DFT results

* monoclinic GaGe2Na5 (P21/m): HSE06 calculated direct band gap 1.00 eV, calculated band gap in the presence of spin-orbit coupling 0.37 eV